Computed values

rhombohedral O25 P6 Si5 (R-3, rhombohedral), V_O⁰ (site 3 of 5), periodic cell with 36 atoms by GGA-PBE -> mean outward shift of the defect site's first shell of neighbours -0.383 Å, largest shift of a host atom 0.383 Å
LiAlS2 (P3m1), neutral Al vacancy, 36-atom cell by GGA-PBE -> mean outward shift of the defect site's first shell of neighbours 0.198 Å, largest shift of a host atom 0.464 Å